Calculated properties

Calculations on the (010) surface of β-Ca2SiO4 in P21/c (ending in half a plane of Ca2O2 over CaO2, Si, 2 O, Si, CaO2 and Ca2O2) with r2SCAN meta-GGA yield a bulk CBM minus lowest unoccupied surface-state energy of 1.51 eV and an isotropic part of the surface stress tensor (positive for tension) of 0.6 N/m. With r2SCAN with HSE06 band edges, we obtain for P on Si's site in MgAl2SiN4 in I-42m (in the growth that favours it most) a formation energy for EF in the middle of the band gap of -0.79 eV.